Computed values

compound & case & functional & remark & intrinsic coercive field for forward switching, from the steepest slope of the energy path [MV/cm] & intrinsic coercive field for backward switching, from the steepest slope of the energy path [MV/cm] \\
\hline
polar orthorhombic (Pca21) Hf₀.₅Zr₀.₅O₂ with Y on 3.12% of the cation sites and F on 1.56% of the anion sites & fully relaxed, one Zr₁₆Hf₁₅YO₆₃F SQS, uniform shift-across (SA) switching path through Pbcm, O passing through the cation planes & r2SCAN+rVV10 & this method missed its lab check; real films switch at far lower fields & 15.3 & 15.2 \\